DFT results

H/Si(100)-(2×1) at 1 ML coverage (one H on each dimerized Si), gain peak (mostly the C-H stretch of CH bonded to two C) in the infrared difference spectrum (after less before, reacting groups only, field normal to the surface, 20 cm-1 line width) of the step Si-H* + SiPh(OMe)3 → Si-SiPh(OMe)2* + MeOH, A_cell = 1.2 nm² by r²SCAN+rVV10 (remark: not checked against measurements; the product may have lower forms) → IR intensity gained per cell (single-line equivalent at equal height) 7.3 km/mol
aqueous cleavage of the Si-C bond of Si(OH)F2-CH2SiH3 (a cluster model of SiC or SiCO) by HF with H3O⁺, associative mechanism, 3 additional explicit waters, preformed etchant complex at 1 mol/L by LC-ωPBE-D3(BJ)/SMD//B3LYP-D4 (remark: this method missed its lab check; the change with temperature is unreliable) → log10(k_Eyring/s⁻¹) per bond at 80 °C with 1 mol/L pre-associated etchant -10.9
HfO2 (Pca21), Sr on Hf's site next to Sr on Hf's site, charge -1, spin 1/2, about C1 symmetry, nucleus: Sr with 8 O at 2.31 to 3.12 Å, part of the defect, 3.35 Å from the atom with the most spin by DD-PBE0 on HSE06 geometries (remark: the electron may be partly the host's own; the isotropic part lacks core polarization) → isotropic ⁸⁷Sr hyperfine coupling constant 0.02 MHz, axial hyperfine constant b(⁸⁷Sr) (with A∥ = a + 2b) -0.05 MHz
wurtzite gallium mononitride (P6_3mc, hexagonal), defect pair of the beryllium interstitial and arsenic replacing nitrogen, charge +2, Cs symmetry, local vibrational mode: the 2nd highest of 7 by PBEsol at r²SCAN's lattice (remark: may lie within the host's longitudinal optical band) → ω_harm 748 cm-1
palladium (Fm-3m, cubic), interstitial iodine (I(i)) diffusion, HI and H2 partial pressures of 1 bar each, dilute-solution approximation, compound formation neglected by r²SCAN + harmonic transition-state theory (remark: not checked against measurements; run without spin, though r2SCAN would give the crystal moments; the small cell strains the interstitial, raising its energy; the small cell strains the saddle, raising its energy; one saddle of the network is mostly a move of host atoms, with an assumed prefactor) → log10 permeability in atoms/(m·s) at 100 °C -47.2, log10 permeability in atoms/(m·s) at 400 °C -18.1, log10 permeability in atoms/(m·s) at 800 °C -4.6
hexagonal 2H-MoSe2 (P63/mmc) with Se sites 2.08% occupied by Si (6.7×10²⁰ dopants/cm³), layered bulk crystal, periodic neutral dopants, pristine r2SCAN+rVV10 cell, no SOC by TASK on r²SCAN+rVV10 geometries (remark: not checked against measurements) → normalised unfolded VB group velocity vs. the undoped VB, at the one-hole-per-dopant Fermi level 0.81, unfolded VB spectral weight retention at the one-hole-per-dopant level 77 %, Si site projection of the valence band at the Fermi level of one hole per dopant 1.0 %, original-atom share of the valence band before doping at the one-hole-per-dopant level 0.5 %
bare rutile SnO2(110), ordered monolayer of the phosphonic acid C12H24F3O3P (R-PO(OH)2 → RPO3H* + H*, R = 12,12,12-trifluorododecyl, H* on a surface anion) by optB88-vdW on rev-vdW-DF2 geometries (remark: this kind of calculation missed its lab check; sensitive to the slab's thickness; at one density or more, not every molecule is bonded to the surface; at one density or more, a proton has passed between the heads, so the equation gives their average form; at one density or more, protons moved, so the layer isn't quite the equation's product) → surface coverage that minimizes the energy per molecule (out of 2.33, 3.11 and 4.66) 2.33 molecules/nm²
amorphous oxide of In and Ga in the atomic ratio 3:1, In atom (with a share of the trapped electrons; neighbours O at 2.15, 2.17, 2.21 and 2.27 Å; nearest metal In at 3.02 Å; 1.74 Å from the defect) at an O vacancy holding one H (charge -1; as H on metal; the missing O was bonded to 4 In; nearest metals In at 1.7 Å, In at 2.3 Å, In at 2.4 Å, In at 2.7 Å and In at 3.2 Å) by DFT (r2SCAN) (remark: not checked against measurements; a learned potential made the glass; it may ionize in a larger cell; metals trap two of the electrons, and in HSE06 such forms are almost never as stable as charge +1; without the cell's charged background, about 0.2 eV higher per unit of positive charge; with the core hole its sign may differ) → initial-state In 1s core-level binding energy shift relative to the In average in the defect-free film 0.36 eV, defect-induced initial-state shift in the In 1s binding energy of the same atom 0.31 eV
non-crystalline In–Ga–Zn oxide with [In]:[Ga]:[Zn] = 1:3:6, Zn atom (bonded to 4 O; 3.82 Å from the defect) at an O vacancy (charge 0; the missing O was bonded to 1 Ga and 2 Zn; nearest metals Zn at 1.3 Å, Ga at 1.6 Å, Ga at 2.8 Å, Zn at 2.9 Å and Zn at 3.4 Å) by DFT (r2SCAN) (remark: not checked against measurements; a learned potential made the glass; with the core hole its sign may differ) → initial-state Zn 1s core-level binding energy shift relative to the Zn average in the defect-free film 0.03 eV, defect-induced initial-state shift in the Zn 1s binding energy of the same atom 0.07 eV
alpha-germanium, bismuth-vacancy complex, charge-state-specific ground-state geometry by hybrid DFT (HSE06) (remark: it may have changed its form) → change in defect formation energy at -1% strain under uniaxial stress along [110] for charge state 0, most favorable orientation -116 meV
surface-hydroxylated m-ZrO2(-111) (4.5 OH_br/nm²), O atom (bonded to C and Si, and to Zr of the surface; one of 3 alike) of intact adsorbed Si(OEt)4, adsorbed at a surface density of 0.75 × 10¹⁴ per cm² by r²SCAN ΔSCF on r²SCAN+rVV10 geometries (remark: not checked against measurements; a bond of the surface opens) → O 1s binding energy shift vs. O bound to C and Si in gaseous Si(OEt)4 -0.42 eV, initial-state part of the O 1s shift (relative to O bonded to C and Si in gaseous Si(OEt)4) 1.13 eV, final-state (screening) part of the O 1s shift (relative to O bonded to C and Si in gaseous Si(OEt)4) -1.55 eV
monoclinic HfO2(010) between Mo(110) electrodes with 5.6 more O per nm², O atom (bonded to 3 Hf at 2.04 to 2.13 Å; 2.6 Å from the defect's centre; 3.8 Å into the monoclinic HfO2(010) from the electrode's outer plane) at interstitial H (1.6 Å into the monoclinic HfO2(010) from the electrode's outer plane) in a stack by r²SCAN ΔSCF (remark: atoms' shifts narrowly missed their lab check; one small model of the interface; the oxide's binding energies are probably too high) → O 1s XPS peak position in binding energy (E_F = 0, calibrated to one measured peak) 530.65 eV
cuprite (red copper oxide), defect pair of nitrogen replacing oxygen and nitrogen replacing oxygen, charge-state-specific ground-state geometry by hybrid DFT (HSE06) (remark: the supercell may bias an open shell's anisotropy; not checked against measurements) → minimum principal component of the elastic dipole tensor, charge state -1, Fermi level at the valence band maximum (positive for expansion) -4.1 eV, elastic dipole P_mid (intermediate eigenvalue, positive for outward expansion of the crystal), charge -1, E_F = VBM -2.4 eV, largest principal value of the elastic dipole tensor in charge state -1 with the Fermi level at the VBM (positive for lattice expansion) -2.4 eV
rhombohedral lanthanum aluminium oxide (R-3c, rhombohedral), interstitial germanium (Ge(i)) diffusion, path: the lowest for long-range travel along one line, charge +4 by DFT (r2SCAN) (remark: rough, as the host's stress is far from linear; a rival form or path lies close; not checked against measurements) → lowest principal value of the elastic dipole difference, saddle point minus orientation-averaged ground state (positive = expansive) -3.4 eV, intermediate principal component of the activation elastic dipole, saddle point minus orientation-averaged ground state (positive if it expands the crystal) -1.3 eV, highest principal value of the activation elastic dipole tensor (saddle point minus orientation-averaged ground state, positive for expansion) 24.2 eV
In-for-Si substitution near the interface of a-SiO2 capping a-InGaZnO4 (model 2), 3.0 Å from interface 1 in a-SiO2, coordinated by 4 O by HISS (remark: one site in one model; involves a charge at which the stack's own anions bond to each other; the same calculation in HSE06 missed its lab check) → thermodynamic charge-state transition energy (+1/-1) measured from the valence band top of amorphous InGaZnO4 1.36 eV
the reaction Cu(Me-amd)* + H* → Cu* + HMe-amd* on θ-CuAl2(101), HMe-amd: N,N'-dimethylacetamidine, Me-amd: N,N'-dimethylacetamidinate by non-spin-polarized r²SCAN+rVV10//rev-vdW-DF2 (remark: the same calculation in rev-vdW-DF2 missed its lab check; these minima needn't be the lowest) → ΔE‡_fwd relative to the local minimum adjoining the TS on the reactant side 1.138 eV, barrier of the reverse reaction from the nearest minimum on the product side of the transition state 0.765 eV
aqueous Mo-O scission with the HF/H3O⁺ pair as the etchant (MoO2(OH)-OMoO2OH cluster for MoO3), +3 explicit H2O, 1 M etchant in already associated form, alternative to the lowest route found, entering ligand binds the metal first by PBE0-D3(BJ)/SMD//B3LYP-D4 (remark: this method missed its lab check; the metal has fewer neighbors than in many solids, so may react far more easily than its film; the metal may hold too few waters; ωB97M-V's barriers on metals are below measured ones; forms with a further bridge, which can be much lower, were left out) → activation free energy at 25 °C (largest rise from the reactants or any earlier minimum) 43.4 kJ mol⁻¹
interstitial O near the interface of Al2O3 on 4H-SiC(0001), 5.2 Å into the amorphous Al2O3 from interface 2, the C face, (000-1), of 4H-SiC against Al2O3, bonded to 2 Al at charge 0, bonded to 3 Al at charge -2 by DFT (r2SCAN) (remark: one site in one model; one charge is only metastable; its depth differs with its charge; the same calculation in HSE06 missed its lab check) → position of the -1/-2 charge transition level relative to the valence-band maximum of 4H-SiC -0.67 eV
amorphous oxide of Ga and Zn in the atomic ratio 5:1, O atom (bonded to 3 Ga; 1.42 Å from the defect) at an O vacancy (charge +2; the missing O was bonded to 3 Ga; nearest metals Ga at 1.6 Å, Ga at 2.2 Å, Ga at 2.6 Å, Ga at 3.3 Å and Ga at 3.4 Å) by HSE06 on r²SCAN geometries (remark: such values missed their lab check; a learned potential made the glass; includes a lasting rearrangement of the glass) → ¹⁷O NMR quadrupolar coupling parameter C_Q 5.91 MHz
wurtzite beryllium monoxide, defect pair of the hydrogen interstitial and lithium replacing beryllium, charge 0, Cs symmetry, local vibrational mode: the only one, mainly a stretch of O-H by DFT (r2SCAN) (remark: rough, as the stretch pulls hard on its neighbours) → ω_harm 3753 cm-1, ω_harm (defect H → D) 2726 cm-1, harmonic vibrational frequency with ¹⁸O substituted for ¹⁶O at an O site 0.96 Å from the defect H atom 3742 cm-1
Al2O3 on Si(001), O atom (bonded to 2 Si at 1.72 to 1.75 Å and 1 Al at 1.99 Å; 5.5 Å from the defect's centre; 0.1 Å into the amorphous Al2O3 from the interface) at interstitial H (charge +1; 1.5 Å into the amorphous Al2O3 from the interface) in a stack by HSE06 ΔSCF (remark: atoms' shifts narrowly missed their lab check; one small model of the interface) → O 1s binding energy shift with respect to the same atom without the defect 0.34 eV
Zr4Al3 (P6/mmm), randomly placed Zr vacancies, 6.2 per 100 lattice sites, or 11% of the Zr sites, begun with parallel moments, atoms at rest, averaged over directions by PBEsol + Kubo-Greenwood (remark: many defects may have changed form on relaxing; relaxed without spin) → residual electrical resistivity of the up-spin subband alone (initial moments taken as spin up) 240 μΩ-cm, single-spin-channel residual resistivity ρ_0 (spin antiparallel to the initial magnetisation) 240 μΩ-cm
(01-12) surface of α-AlF3 at its hexacoordinate site, reaction Al(NMe3)* + NMe3(g) → Al(NMe3)2* at a top Al atom (originally bonded to 6 F), A = 1.92 nm² per surface cell by r²SCAN+rVV10 (remark: not checked against measurements; a state may be metastable) → ΔE_uptake of the ligand 0.35 eV
Bi_3 on clean rutile TiO2(110), lowest-energy geometry found, no chemical reaction with the support by r²SCAN+rVV10 (remark: this method missed its lab check; depends on the slab's thickness) → cluster binding energy per atom vs. separated adatoms on the surface (positive = bound) 1.16 eV, reaction energy for cluster(N) → cluster(N−1) + isolated adatom, all adsorbed 2.01 eV, cluster binding energy per atom with respect to atoms in vacuum (> 0 if bound) 2.10 eV